MnCo4Pd [P2/m], Pt substituting for Pd, 1 in 6; PBEsol; density of states within about 0.4 eV of the Fermi energy 1.066 states/eV per atom; near-E_F spin polarization -33.52 %; net spin magnetic moment per cell 60.27 μB; largest on-site spin moment 2.964 μB
ScRhGaAl4 [P4/mmm, No. 123], neutral gallium interstitial, 28-atom supercell, elemental reference states; PET-OMAD-S (machine-learned potential) (remark: doubtful: a label or description may not fit the structure that was computed); formation energy E_f 1.33 eV
GeSi2 [P-3m1, No. 164]; HSE06; calculated largest eigenvalue gap in the neighborhood of the Fermi level 0.767 eV; calculated HOMO-LUMO energy gap ΔE_HL 0.767 eV
CoSnPb [P4/mbm, No. 127]; vdW-DF-cx; density of states within about 0.4 eV of the Fermi energy 0.806 states/eV per atom
Ca5LaN4 (010) surface [C2/m, No. 12], 7.2 Å thick film; WC; work function Φ 0.72 eV
Mg6ZnHgSe6Te2 [Cm, No. 8]; HSE06; Zn–neighbour distance averaged over the 4 closest atoms 2.563 Å; Hg–neighbour distance averaged over the 4 closest atoms 2.721 Å
D022 TaPd3, substitutional platinum impurity at the palladium site (site 2 of 2), 1-in-27 replacement; r2SCAN; ΔE_sub -0.53 eV
TaMn2B4 (010) surface [Immm, No. 71], 4.7 Å thick film; PBEsol; work function Φ 5.02 eV
Y2SiMoO8 [C2, No. 5], neutral molybdenum interstitial, calculated in a cell of 24 atoms; PBEsol (remark: doubtful: it relaxed to a cell whose proportions differ from the given one's by over 8%); net spin magnetic moment per cell 0.391 μB; largest on-site spin moment 0.288 μB
Ru2Pt3 (10-11) surface [R-3m, No. 166], 9.4 Å thick film; v2-sregTM; density of states within about 0.2 eV of the Fermi energy 1.325 states/eV per atom
CaLaGaSi [Amm2, No. 38], substitutional tin impurity at the silicon site, 1-in-7 replacement; r2SCAN; density of states within about 0.4 eV of the Fermi energy 0.460 states/eV per atom
GdLa2O3, thin film exposing the (10-10) face, film thickness ~9 Å, plane indexed on the ordered lattice; HSEsol; magnetic moment 1.23 Bohr magnetons per atom